Simulation summary

Formula  Symmetry  Case  Method  Result
TaRu3  -  thin film exposing the (0001) face, around 9 angstroms thick, outermost ruthenium swapped out for rhodium  DFT (PBEsol)  mean distance to the nearest neighbour 2.578 Å; height between the outermost atoms 6.489 Å; distance from a replaced site to the nearest atom of the rest of the film 2.608 Å
stannite-type Cu2CdSiTe4  -  (100) surface plane, thickness t = 15.2 Å  DFT (PBEsol)  mean distance to the nearest neighbour 2.534 Å; distance between the film's outermost nuclei 15.41 Å; shortest distance between two atoms 2.405 Å
DyCo2Si2  I4/mmm  (100) surface plane, thickness t = 7.7 Å  DFT (PBEsol)  mean distance to the nearest neighbour 2.356 Å; distance between the film's outermost nuclei 5.974 Å; shortest distance between two atoms 2.192 Å
VWSn  I4/mmm  (101) surface, 12.5 Å film  DFT (r2SCAN)  mean distance to the nearest neighbour 2.646 Å; distance between the film's outermost nuclei 11.52 Å; shortest distance between two atoms 2.513 Å
Ru3CuAl6  Amm2  (010) surface, 8.7 Å film  DFT (r2SCAN)  mean distance to the nearest neighbour 2.508 Å; distance between the film's outermost nuclei 6.877 Å; shortest distance between two atoms 2.406 Å
In5Sn2  C2/m  (001) surface plane, thickness t = 14.7 Å  DFT (PBEsol)  mean distance to the nearest neighbour 3.166 Å; distance between the film's outermost nuclei 13.33 Å; shortest distance between two atoms 3.132 Å
LaAu3Ge  Cm  (010) surface, 6.5 Å film  DFT (PBEsol)  mean distance to the nearest neighbour 2.621 Å; distance between the film's outermost nuclei 4.719 Å; shortest distance between two atoms 2.512 Å
Sm2Ti2O5S2  I4/mmm  (101) surface plane, thickness t = 7.5 Å  DFT (PBEsol)  mean distance to the nearest neighbour 2.114 Å; distance between the film's outermost nuclei 6.451 Å; shortest distance between two atoms 1.789 Å
ZrRh3Zn2  P-3m1  (10-10) surface, 3.8 Å film  DFT (r2SCAN)  mean distance to the nearest neighbour 2.490 Å; distance between the film's outermost nuclei 2.859 Å; shortest distance between two atoms 2.398 Å
Fe2Sb3  R-3c  (10-11) surface plane, thickness t = 5.2 Å  DFT (PBEsol)  mean distance to the nearest neighbour 2.532 Å; distance between the film's outermost nuclei 4.201 Å; shortest distance between two atoms 2.364 Å
wurtzite cadmium(II) oxide  P63mc  (11-20) surface plane, thickness t = 3.6 Å  DFT (PBEsol)  mean distance to the nearest neighbour 2.097 Å; distance between the film's outermost nuclei 1.875 Å; shortest distance between two atoms 2.097 Å
LaCoN3  P-1  (100) surface plane, thickness t = 16.2 Å  hybrid DFT (HSE06)  mean distance to the nearest neighbour 1.649 Å; distance between the film's outermost nuclei 15.30 Å; shortest distance between two atoms 1.145 Å
calcium iridate  R-3  (0001) surface plane, thickness t = 19.4 Å  DFT (r2SCAN)  mean distance to the nearest neighbour 2.058 Å; distance between the film's outermost nuclei 17.09 Å; shortest distance between two atoms 1.966 Å
Ti3Ru  Cmcm  (010) surface, 4.4 Å film  DFT (r2SCAN)  mean distance to the nearest neighbour 2.522 Å; distance between the film's outermost nuclei 2.088 Å; shortest distance between two atoms 2.489 Å
Hf4VN4  I4/m  (100) surface plane, thickness t = 3.4 Å  DFT (PBEsol)  mean distance to the nearest neighbour 2.059 Å; distance between the film's outermost nuclei 2.930 Å; shortest distance between two atoms 1.985 Å
Ni3In2  P63/mmc  (10-10) surface plane, thickness t = 9.0 Å  DFT (r2SCAN)  mean distance to the nearest neighbour 2.478 Å; distance between the film's outermost nuclei 7.682 Å; shortest distance between two atoms 2.375 Å
La2ZnCrO6  R-3  (11-20) surface plane, thickness t = 11.1 Å  DFT (r2SCAN)  mean distance to the nearest neighbour 1.977 Å; distance between the film's outermost nuclei 10.40 Å; shortest distance between two atoms 1.640 Å
MgNi2Sb  Fm-3m  (110) surface, 10.8 Å film  DFT (r2SCAN)  mean distance to the nearest neighbour 2.581 Å; distance between the film's outermost nuclei 9.040 Å; shortest distance between two atoms 2.481 Å
In3AlN2As2  Cm  (010) surface plane, thickness t = 5.5 Å  DFT (r2SCAN)  mean distance to the nearest neighbour 2.139 Å; distance between the film's outermost nuclei 4.843 Å; shortest distance between two atoms 1.828 Å
Pd2Au3CuSn6  P-3m1  (10-10) surface plane, thickness t = 7.2 Å  DFT (r2SCAN)  mean distance to the nearest neighbour 2.665 Å; distance between the film's outermost nuclei 5.769 Å; shortest distance between two atoms 2.619 Å
In3P2Sb  Cmc21  (110) surface plane, thickness t = 4.2 Å  hybrid DFT (HSE06)  mean distance to the nearest neighbour 2.542 Å; distance between the film's outermost nuclei 3.207 Å; shortest distance between two atoms 2.491 Å
Ir7Rh2  P-31m  (11-20) surface plane, thickness t = 7.0 Å  DFT (r2SCAN)  mean distance to the nearest neighbour 2.617 Å; distance between the film's outermost nuclei 5.849 Å; shortest distance between two atoms 2.589 Å
Au8Al  C2/m  (100) surface, 8.8 Å film  DFT (PBEsol)  mean distance to the nearest neighbour 2.735 Å; distance between the film's outermost nuclei 7.144 Å; shortest distance between two atoms 2.664 Å
cadmium cyanamide  I-42d  (110) surface plane, thickness t = 3.4 Å  DFT (PBEsol)  mean distance to the nearest neighbour 1.436 Å; distance between the film's outermost nuclei 2.075 Å; shortest distance between two atoms 1.202 Å